formula & space group & system & method & theoretical band gap [eV] \\
\hline
Hg$_{3}$Cd$_{2}$Se$_{2}$TeS$_{2}$ & Pm, No. 6 & at 4.5 GPa & r2SCANh & 0.67 \\
Al$_{2}$Co$_{5}$Ti$_{3}$ & P4/mmm, No. 123 & ε$_{biax}$ = +1.2% in the (001) plane & WC & 0.00 \\
Al$_{5}$CuSe$_{8}$ & F-43m, No. 216 & lattice fixed to that of CuCr$_{5}$Se$_{8}$ & AM05 & 0.87 \\
PdNiCo$_{6}$ & Pm, No. 6 & Pm chemical order, 67% hetero-pairs & DFT-HSE06 & 0.00 \\
HgGeSe & Pmn2$_{1}$, No. 31 & ε$_{biax}$ = +1.2% in the (001) plane & DFT-HSE06 & 0.00 \\
Co8P8Te5Se3 & P1 & -3% biaxial strain in the (001) plane & TPSSh & 1.02 \\
Sc$_{2}$AsSb & P6$_{3}$/mmc, No. 194 & - & DFT-PBEsol & 0.00 \\
AlIn$_{2}$P$_{3}$ & Imm2, No. 44 & lattice fixed to that of In$_{2}$AlAs$_{3}$ & AM05 & 0.74 \\